Calculated properties

Ba2Al3O6 in I-43m | r²SCAN | r2SCAN electronic dielectric constant: 8.55
La$_{2}$Zn$_{2}$O$_{2}$Te$_{2}$Se in I$\bar{4}$m2, #119, (101) surface plane | r²SCAN | surface energy γ: 0.62 J/m2
Pd15Se2 in P-4m2 | r²SCAN | compression modulus: 140 GPa
Pd$_{29}$Se$_{4}$ in P4mm, #99 | r²SCAN+rVV10 | D$_{calc}$: 10.54 g/cm3 | formation energy with respect to competing phases: 37 meV/atom | energy of cohesion: 4.31 eV atom⁻¹ | density of states at the Fermi level: 1.02 per eV per atom